First-principles data

When LaCo12B6 in R-3m is calculated with DFT-r2SCAN (remark: doubtful), the elastic constant C44 is 128.5 GPa, the Poisson's ratio (Hill average) is 0.259, the longitudinal speed of sound in a polycrystal is 6.864 km/s, the transverse speed of sound in a polycrystal is 3.914 km/s and the elastic Debye temperature is 601.5 K.
When Cu6MgGe in P4/mmm is calculated with r2SCAN+rVV10, the formation energy is 0.0 eV per atom.
We ran rMS-RPBEl on ZrVS2Se2 in P-6m2 and found that its magnetic moment is 0.2 μB per atom.
When Sc5Co4Pb in P4/mmm is calculated with DFT (LDA), the lowest optical phonon at the zone centre (negative if imaginary) is 38.99 cm⁻¹.
We ran DFT-PBEsol on ScRhGa in Pnma and found that its density of states within about 0.4 eV of the Fermi level is 0.640 states/eV per atom, its shear modulus (Hill average) is 33.66 GPa, its Young's modulus (Hill average) is 93.07 GPa, its Poisson's ratio (Hill average) is 0.383, its longitudinal speed of sound in a polycrystal is 4.939 km/s and its transverse speed of sound in a polycrystal is 2.154 km/s.
We ran PET-OMat-S (machine-learned potential) on Mg2AsN3 in Cmc21 and found that its shear modulus (Hill average) is 71.97 GPa, its Young's modulus (Hill average) is 181.5 GPa, its Poisson's ratio (Hill average) is 0.261, its longitudinal speed of sound in a polycrystal is 7.758 km/s, its transverse speed of sound in a polycrystal is 4.412 km/s and its elastic Debye temperature is 631.0 K.
When Zr2CN in C2/m is calculated with DFT-r2SCAN, the formation energy is -1.6 eV per atom.
We ran DFT-PBEsol on IrAuCu4 in Pmmm and found that its density is 13.87 g/cm³, its mean distance to the nearest neighbour is 2.589 Å, its lattice constant a is 2.669 Å, its lattice constant c is 8.023 Å and its mean distance from the Ir site to its 12 nearest neighbours is 2.606 Å.
We ran DFT (LDA) on HfPd4Sn3 in R-3m (remark: doubtful: it includes the strain energy of another functional's geometry) and found that its formation energy is -0.5 eV per atom.
We ran MS1 on CrB-type ScSi in Cmcm and found that its volume is 18 Å³ per atom.
We ran DFT-r2SCAN on VNiBi in P63/mmc (remark: not the ground state; doubtful) and found that its elastic Debye temperature is 221.8 K.
When Sb2S2Se in R3m is calculated with r2SCAN+D3(BJ), the bulk modulus is 37 GPa.
When C7H9NO2S in P1 is calculated with SCAN+rVV10 (remark: doubtful), the electron effective mass is 1.80 electron masses.
When Ba2CaB2O6 in R-3m is calculated with DFT-r2SCAN, the hole mass (harmonic mean over directions) is 1.606 m_e.
We ran DFT-r2SCAN on Fe3Al2 in Fdd2 (-0.8% biaxial strain in the (010) plane) and found that its magnetic moment is 1.4 μB per atom.
When Ge3InO in Cmcm is calculated with MACE-MPA-0 (machine-learned potential), the volume is 20 Å³ per atom.